Formula	Space group	Case	Functional	Result
MoGeO4	I41md	(110) surface, 4.5 Å film	r²SCAN	computed electronic band gap 2.53 eV
Mn2CuGe	P4/mmm	neutral Cu-on-Mn antisite, 32-atom cell, from the pure elements	PET-OMat-S (machine-learned potential)	E_f 0.26 eV
Zr₂NbAg	-	(110) surface slab, thickness of about 7 Å, with substitution of the outermost Ag by Cd	WC	computed electronic band gap 0.00 eV
Sr₅Se₄Te	I4/m	(100) facet, 9.9 Å thick film	HSE06	ionisation energy 4.93 eV